DFT results

With r2SCAN+rVV10 with HSE06 band edges, we obtain for the cubic ZnSe(111)A/rhombohedral RbSmO2(10-14) heterojunction (remark: 4f levels left out) a valence band offset of ZnSe with respect to RbSmO2 of 2.07 eV and a conduction band offset of ZnSe with respect to RbSmO2 of -0.473 eV. Calculations on HfNBr on ZrNCl with r2SCAN+rVV10 yield a binding energy E_b of 13.6 meV Å⁻², an interlayer distance of 3.37 Å and an interface dipole (ID) of 0.0178 eV. Calculations on Pt(001) on CaZrO3(001) with r2SCAN+rVV10 yield an interfacial distance of 1.94 Å. Calculations on the cubic Laves phase ScNi2(111)/hexagonal Co(0001) interface with r2SCAN+rVV10 yield a work of separation of 4.40 J m-2, a d_min (film–substrate) of 2.43 Å and a contact potential difference of -0.346 eV. Calculations on a CF/Cu2WS4 heterobilayer with r2SCAN+rVV10 yield a binding energy E_b of 11.3 meV Å⁻², an interlayer distance of 2.95 Å and an interface dipole (ID) of -0.0509 eV. Calculations on the cubic Si(100)/orthorhombic Sb2S3(100) heterojunction with r2SCAN+rVV10 with HSE06 band edges yield a valence band offset of Si with respect to Sb2S3 of 0.773 eV and a conduction band offset of Si with respect to Sb2S3 of 0.104 eV. Calculations on a PbFI/In2Se3-oct heterobilayer with r2SCAN+rVV10 with HSE06 band edges yield a conduction band offset of PbFI with respect to In2Se3-oct of 1.15 eV. Calculations on P-4m2 Si3Ge(112) [diamond structure (110)] on R-3m KLaO2(10-14) with r2SCAN+rVV10 with HSE06 band edges yield a valence band offset of Si3Ge with respect to KLaO2 of 2.56 eV and a conduction band offset of Si3Ge with respect to KLaO2 of -1.75 eV. Calculations on Pbcn V2C(110) on P63/mmc Hf(10-11) with r2SCAN+rVV10 yield a work of separation of 4.44 J m-2, a d_min (film–substrate) of 2.24 Å and a contact potential difference of -0.694 eV. Calculations on the rhombohedral GeTe(11-20)/β-Ba2TiO4(10-1) interface with r2SCAN+rVV10 yield a work of separation of 0.853 J m-2, a d_min (film–substrate) of 1.87 Å and a dipole-induced potential shift at the interface of 2.08 eV. With r2SCAN+rVV10, we obtain for I41/a BaMoO4(101) on Pna21 MgSiN2(010) a work of separation of 0.833 J m-2, a d_min (film–substrate) of 1.78 Å and a dipole-induced potential shift at the interface of -2.67 eV. Calculations on the tetragonal Sn(100)/antifluorite K2Te(111) contact with r2SCAN+rVV10 with HSE06 band edges (remark: this method failed a lab check: a barrier's change between two metals on one substrate) yield an n-SBH of 1.16 eV and a p-SBH of 1.63 eV. With DFT (r2SCAN), we obtain for Mg2InSbO6 (space group R3) a B_0 of 167 GPa. With r2SCAN+rVV10 with HSE06 band edges, we obtain for R-3m Ba3V2O8(01-12) on Fm-3m Rb2O(110), fit 2 a valence band offset of Ba3V2O8 with respect to Rb2O of -3.45 eV and a conduction band offset of Ba3V2O8 with respect to Rb2O of -0.852 eV. With r2SCAN+rVV10 with HSE06 band edges, we obtain for R-3m RbTbS2(0001) on R-3m CaCN2(01-12) (remark: 4f levels left out) a valence band offset of RbTbS2 with respect to CaCN2 of 2.73 eV and a conduction band offset of RbTbS2 with respect to CaCN2 of 1.01 eV. With r2SCAN+rVV10, we obtain for the cubic PbTe(100)/cubic SnTe(100) interface a work of separation of 0.689 J m-2, a d_min (film–substrate) of 3.18 Å and a dipole-induced potential shift at the interface of -0.143 eV. Calculations on a GeH/arsenene heterobilayer with r2SCAN+rVV10 with HSE06 band edges yield a conduction band offset of GeH with respect to arsenene of 0.403 eV. Calculations on the tetragonal LaCuOSe(101)/cubic Si(100) heterojunction with r2SCAN+rVV10 with HSE06 band edges yield a valence band offset of LaCuOSe with respect to Si of -0.836 eV and a conduction band offset of LaCuOSe with respect to Si of 0.672 eV. Calculations on a CaFI/arsenene heterobilayer with r2SCAN+rVV10 with HSE06 band edges (remark: this method failed a lab check: barrier for holes) yield a valence band offset of arsenene with respect to CaFI of 1.40 eV. With r2SCAN+rVV10, we obtain for the tetragonal PrOBr(001)/cubic GeTe(100) interface a work of separation of 0.370 J m-2, a d_min (film–substrate) of 3.15 Å and a dipole-induced potential shift at the interface of 0.0740 eV. With r2SCAN+rVV10, we obtain for the cubic RuAl(100)/tetragonal BPO4(100) interface (remark: this method failed a lab check: work of separation) a work of separation of 0.634 J m-2. With r2SCAN+rVV10, we obtain for the tetragonal TaO2(100)/tetragonal Ba2HfS4(001) interface a d_min (film–substrate) of 2.40 Å and a dipole-induced potential shift at the interface of 1.92 eV. Calculations on the TiSi2(111) [Fddd]/tetragonal BaTe2(100) interface with r2SCAN+rVV10 (remark: this method failed a lab check: work of separation) yield a work of separation of 0.751 J m-2. With r2SCAN+rVV10 with HSE06 band edges, we obtain for Fm-3m Cu(111) on I41/amd ScVO4(101) (remark: this method failed a lab check: a barrier's change between two metals on one substrate) an n-SBH of 0.530 eV and a p-SBH of 3.61 eV. Calculations on the L12 CuAu3(100)/chalcopyrite CuBS2(110) interface with r2SCAN+rVV10 yield a d_min (film–substrate) of 2.11 Å and a dipole-induced potential shift at the interface of 0.152 eV. Calculations on the (001) surface of Nd2ScSi2 (space group P4/mbm) with DFT (r2SCAN) yield a surface energy per unit area of 1.4 J m-2. Calculations on the interface between RuW and Al2O3 with DFT (r2SCAN) (remark: a learned potential made the glass) yield a vacuum work function of the electrode cleaved from the insulator of 4.34 eV and a work per unit area to separate the interface without relaxation of 2.15 J m-2. Calculations on In0.5625Ga0.4375As0.25P0.75/In0.4375Al0.1875Ga0.375As on GaAs(001) with HSE06 + spin-orbit coupling yield a conduction band offset of In0.4375Al0.1875Ga0.375As with respect to In0.5625Ga0.4375As0.25P0.75 of -0.129 eV, a valence band offset of In0.5625Ga0.4375As0.25P0.75 with respect to In0.4375Al0.1875Ga0.375As of -0.322 eV, a calculated bandgap of In0.5625Ga0.4375As0.25P0.75 of 1.52 eV and a calculated bandgap of In0.4375Al0.1875Ga0.375As of 1.07 eV. With r2SCAN+rVV10, we obtain for the hexagonal MoSe2(0001)/cubic InP(110) interface a work of separation of 0.273 J m-2, a d_min (film–substrate) of 3.33 Å and a dipole-induced potential shift at the interface of -0.0505 eV. Calculations on Au(111) on MgAl2O4(001) with r2SCAN+rVV10 with HSE06 band edges yield an n-SBH of 3.93 eV. With r2SCAN+rVV10, we obtain for the cubic ScPt3(110)/tetragonal ZnSnP2(110) interface (remark: this method failed a lab check: work of separation) a work of separation of 3.53 J m-2. Calculations on the rock-salt NdN(100)/trigonal MgBe2N2(0001) interface with r2SCAN+rVV10 yield a work of separation of 0.948 J m-2, a d_min (film–substrate) of 1.77 Å and a dipole-induced potential shift at the interface of -1.22 eV.